DFT results

We ran DFT-r2SCAN on cobalt aluminide (CoAl) (Pm-3m, no. 221) (under negative hydrostatic pressure) (remark: run without spin, though a magnetic state lies lower at the highest stress) and found that its Co-Al bond length (most elongated bond) at an average linear strain of 10% is 2.686 Å, its Co-Al bond length (most elongated bond) at an average linear strain of 12% is 2.735 Å, its Co-Al bond length (most elongated bond) at an average linear strain of 14% is 2.784 Å, its Co-Al bond length (most elongated bond) at an average linear strain of 16% is 2.833 Å, its Co-Al bond length (most elongated bond) at an average linear strain of 18% is 2.882 Å and its Co-Al bond length (most elongated bond) at an average linear strain of 20% is 2.930 Å.